{"compound": "K2ZrTe3", "space_group": "P21/c", "method": "r²SCAN+rVV10", "average partial charge on potassium by Bader partitioning [e]": 0.80, "average partial charge on zirconium by Bader partitioning [e]": 1.78, "average partial charge on tellurium by Bader partitioning [e]": -1.13}
{"compound": "VCr4Al", "space_group": "P4/mmm, #123", "method": "r2SCAN", "average partial charge on vanadium by Bader partitioning [e]": 0.50, "average partial charge on chromium by Bader partitioning [e]": -0.20, "average partial charge on aluminum by Bader partitioning [e]": 0.31}
{"compound": "NaLiB2N2H10", "space_group": "P-1, #2", "method": "r²SCAN+rVV10", "average partial charge on sodium by Bader partitioning [e]": 0.88, "average partial charge on lithium by Bader partitioning [e]": 0.89, "average partial charge on boron by Bader partitioning [e]": 1.94, "average partial charge on nitrogen by Bader partitioning [e]": -1.49, "average partial charge on hydrogen by Bader partitioning [e]": -0.27}
{"compound": "Ba2NiCuZn6", "space_group": "Fm-3m, #225", "method": "r2SCAN", "average partial charge on barium by Bader partitioning [e]": 1.16, "average partial charge on nickel by Bader partitioning [e]": -0.66, "average partial charge on copper by Bader partitioning [e]": -0.59, "average partial charge on zinc by Bader partitioning [e]": -0.18}
{"compound": "Ti6IrPt5", "space_group": "C2/m, #12", "method": "r2SCAN", "average partial charge on titanium by Bader partitioning [e]": 1.43, "average partial charge on iridium by Bader partitioning [e]": -1.48, "average partial charge on platinum by Bader partitioning [e]": -1.42}
{"compound": "YBiCr2O6", "space_group": "R3", "method": "r²SCAN+U", "average partial charge on yttrium by Bader partitioning [e]": 2.25, "average partial charge on bismuth by Bader partitioning [e]": 1.96, "average partial charge on chromium by Bader partitioning [e]": 1.86, "average partial charge on oxygen by Bader partitioning [e]": -1.32}
{"compound": "Zr2PdPtGa2", "space_group": "P-6m2, #187", "method": "r2SCAN", "average partial charge on zirconium by Bader partitioning [e]": 1.50, "average partial charge on palladium by Bader partitioning [e]": -1.18, "average partial charge on platinum by Bader partitioning [e]": -1.66, "average partial charge on gallium by Bader partitioning [e]": -0.08}
{"compound": "C7H4O6Ru", "space_group": "P2_1/c, #14", "method": "r²SCAN+rVV10", "average partial charge on ruthenium by Bader partitioning [e]": 0.87, "average partial charge on hydrogen by Bader partitioning [e]": 0.22, "average partial charge on carbon by Bader partitioning [e]": 0.78, "average partial charge on oxygen by Bader partitioning [e]": -1.20}
{"compound": "Hf2ZrRh3", "space_group": "P4/mmm", "method": "r2SCAN", "average partial charge on hafnium by Bader partitioning [e]": 1.63, "average partial charge on zirconium by Bader partitioning [e]": 1.45, "average partial charge on rhodium by Bader partitioning [e]": -1.57}
{"compound": "C14H12BrNO4", "space_group": "C2", "method": "r²SCAN+rVV10", "average partial charge on carbon by Bader partitioning [e]": 0.25, "average partial charge on hydrogen by Bader partitioning [e]": 0.24, "average partial charge on oxygen by Bader partitioning [e]": -1.26, "average partial charge on nitrogen by Bader partitioning [e]": -1.21, "average partial charge on bromine by Bader partitioning [e]": -0.12}
{"compound": "Cs2SbCl6", "space_group": "I4_1/amd, #141", "method": "r²SCAN+rVV10", "average partial charge on cesium by Bader partitioning [e]": 0.88, "average partial charge on antimony by Bader partitioning [e]": 1.96, "average partial charge on chlorine by Bader partitioning [e]": -0.62}
{"compound": "ScHfFe2", "space_group": "P4/mmm, #123", "method": "r2SCAN", "average partial charge on scandium by Bader partitioning [e]": 1.40, "average partial charge on hafnium by Bader partitioning [e]": 1.13, "average partial charge on iron by Bader partitioning [e]": -1.27}
{"compound": "Nb2RuPdSn2", "space_group": "I-42d", "method": "r2SCAN", "average partial charge on niobium by Bader partitioning [e]": 1.24, "average partial charge on ruthenium by Bader partitioning [e]": -1.30, "average partial charge on palladium by Bader partitioning [e]": -1.33, "average partial charge on tin by Bader partitioning [e]": 0.07}
{"compound": "La2Rh2Zn", "space_group": "C2/c, #15", "method": "r2SCAN", "average partial charge on lanthanum by Bader partitioning [e]": 1.30, "average partial charge on rhodium by Bader partitioning [e]": -1.20, "average partial charge on zinc by Bader partitioning [e]": -0.19}
{"compound": "MnFe6Si", "space_group": "Cmmm, #65", "method": "r2SCAN", "average partial charge on manganese by Bader partitioning [e]": 0.43, "average partial charge on iron by Bader partitioning [e]": -0.02, "average partial charge on silicon by Bader partitioning [e]": -0.32}
{"compound": "Ti3NbPd12", "space_group": "P4/mmm, #123", "method": "r2SCAN", "average partial charge on titanium by Bader partitioning [e]": 1.56, "average partial charge on niobium by Bader partitioning [e]": 1.46, "average partial charge on palladium by Bader partitioning [e]": -0.51}
{"compound": "Nb10Ge6S", "space_group": "P-31m, #162", "method": "r2SCAN", "average partial charge on niobium by Bader partitioning [e]": 0.88, "average partial charge on germanium by Bader partitioning [e]": -1.21, "average partial charge on sulfur by Bader partitioning [e]": -1.47}
{"compound": "V5Mn4Ga", "space_group": "P4/mmm, #123", "method": "r2SCAN", "average partial charge on vanadium by Bader partitioning [e]": 0.61, "average partial charge on manganese by Bader partitioning [e]": -0.56, "average partial charge on gallium by Bader partitioning [e]": -0.79}
{"compound": "Co7Ni3", "space_group": "Amm2, #38", "method": "r2SCAN", "average partial charge on cobalt by Bader partitioning [e]": 0.07, "average partial charge on nickel by Bader partitioning [e]": -0.17}
{"compound": "TaCuSn2", "space_group": "P4/nmm, #129", "method": "r2SCAN", "average partial charge on tantalum by Bader partitioning [e]": 0.80, "average partial charge on copper by Bader partitioning [e]": -0.24, "average partial charge on tin by Bader partitioning [e]": -0.28}
{"compound": "MnHfBr6", "space_group": "P-31c, #163", "method": "r²SCAN+U+rVV10", "average partial charge on manganese by Bader partitioning [e]": 1.35, "average partial charge on hafnium by Bader partitioning [e]": 2.33, "average partial charge on bromine by Bader partitioning [e]": -0.61}
{"compound": "Ca3NiIn3Sn2", "space_group": "P-62m, #189", "method": "r2SCAN", "average partial charge on calcium by Bader partitioning [e]": 1.35, "average partial charge on nickel by Bader partitioning [e]": -0.80, "average partial charge on indium by Bader partitioning [e]": -0.21, "average partial charge on tin by Bader partitioning [e]": -1.31}
{"compound": "Fr3TiCl6", "space_group": "C2/c", "method": "r²SCAN+U+rVV10", "average partial charge on francium by Bader partitioning [e]": 0.89, "average partial charge on titanium by Bader partitioning [e]": 1.94, "average partial charge on chlorine by Bader partitioning [e]": -0.77}
{"compound": "La4PtS7", "space_group": "C2/m, #12", "method": "r2SCAN", "average partial charge on lanthanum by Bader partitioning [e]": 1.93, "average partial charge on platinum by Bader partitioning [e]": 0.19, "average partial charge on sulfur by Bader partitioning [e]": -1.13}